First-principles data

| crystal | space group | theory | mean electron mass [electron masses] |
|---|---|---|---|
| Cu₂C₃N₃H₃I₂ | No. 36 | r²SCAN | 3.60 |
| Os₂Mg₄NaH₁₃ | No. 194 | r²SCAN | 0.95 |
| K₅CmO₅ | No. 12 | r²SCAN | 5.50 |
| CuSr₂O₂Cl | No. 166 | r²SCAN | 0.92 |
| SrP5 | P21 | r²SCAN | 0.60 |
| MgUF6 | Fm-3m | r2SCAN+U | 28.00 |
| C₄H₄O₂ | No. 2 | r2SCAN+rVV10 | 5.10 |
| OsSm₂LiO₆ | No. 14 | r²SCAN | 3.80 |
| CuAsO₄ | No. 15 | r²SCAN | 4.60 |
| AgNH₃Br | No. 11 | r2SCAN+rVV10 | 0.40 |
| Ca₂NBr | No. 166 | r²SCAN | 0.61 |
| DyTbNBrCl₂ | No. 12 | r2SCAN+rVV10 | 1.10 |
| TiSr₄N₄ | No. 2 | r²SCAN | 0.53 |
| VSb₃P₄O₁₆ | No. 6 | r2SCAN+U | 19.00 |
| Y₃VO₈H₃ | No. 11 | r2SCAN+U | 5.50 |
| YZnPO | P4/nmm | r²SCAN | 0.33 |